Simulation summary

1. Li2AgAsS4 (#121): r²SCAN+D4 lowest optical phonon frequency at Γ (imaginary shown as negative) 50.30 cm^-1, average electronic part of the relative permittivity 5.411, directionally averaged long-wavelength refractive index 2.326, double refraction (n_e − n_o) -0.160
2. Cd3Pt4Al (#139): HSE06 atomic volume 16 Å³ per atom
3. TiPtS3Se (P3m1): r²SCAN+D3(BJ) atomic volume 19 Å³ per atom
4. K2GaF5 (#123): HSE06 elastic constant C33 107.5 GPa, elastic constant C44 6.36 GPa, VRH Poisson's ratio 0.301, polycrystalline P-wave velocity 3.768 km s⁻¹, aggregate shear-wave velocity V_S 2.011 km s⁻¹, elastic Debye temperature θ_D 257.4 K
5. Pt2Zn2Ga (P-3m1): PBEsol lowest optical phonon frequency at Γ (imaginary shown as negative) 98.81 cm^-1, phonon-limited in-plane resistivity ρ_ab at 300 K 11.83 micro-ohm cm, ρ_ph(300 K) along c 17.78 micro-ohm cm, electron-phonon mass enhancement parameter λ 0.524, electron mean free path at 300 K 7.545 nm
6. Na2CdSnTe4 (#82): r²SCAN+D3(BJ)-ATM electron effective mass m* 0.29 m_e
7. Ti4GePN2 (#187): HSE06 average DOS within approximately ±0.2 eV of the Fermi level 0.324 states/eV per atom
8. ZrTi3N4 (#139): r2SCAN atomic volume 10 Å³ per atom